DFT results

C interstitial at the asymmetric Σ27 (1 -4 1)/(-11 -4 5) grain boundary in fcc Ir (35.4° misorientation), position 134 in the MLIP stability order of 148 sites (most stable = 1), coverage of 1.06 solute atoms per nm² by r²SCAN (remark: not checked against measurements) → ΔE_seg (reference: solute at its most stable site in bulk Ir, negative = favourable) 0.21 eV